{"compound": "La2BiO5", "space_group": "C2", "method": "r2SCAN", "C11 [GPa]": 186, "C12 [GPa]": 58.3, "C13 [GPa]": 56.8, "C22 [GPa]": 128, "C23 [GPa]": 56.8, "C33 [GPa]": 197}